Compound	Space group	Case	Functional	Result
molybdenum diselenide (MoSe<sub>2</sub>)	-	nanosheet, bilayer, 180° twist, Se on top of Mo	PBE+D3(BJ)	EA 3.96 eV
orthorhombic PtPdSr	Imma	superlattice with 1/1 periodicity	r²SCAN	E<sub>form</sub> -0.82 eV per atom